According to transition-state theory on r2SCAN+rVV10, the reaction OH* + aniline → NHPh* + H2O on methylated a-SiO₂ (SiOCH model) with 2.8 Si-CH₃ and 1.4 OH per nm² (1.45 nm² cell, gas at 10 Pa) (remark: this method missed its lab check on sticking probabilities; one patch of a glass that a learned potential made; the slab may have a lower form; with estimated vibrations) has an Arrhenius activation energy for reaction from the adsorbed state (250 °C) of 1.66 eV, a log₁₀ of the Arrhenius prefactor for the surface reaction starting from the adsorbed state, in s⁻¹, at 250 °C of 11.8, a base-10 logarithm of the unimolecular rate constant from the adsorbed state in s⁻¹ at 250 °C of -4.2, a log kb (base 10, backward reaction, s⁻¹) at 250 °C of 3.2 and a log10 of the reaction probability at 250 °C of -13.9.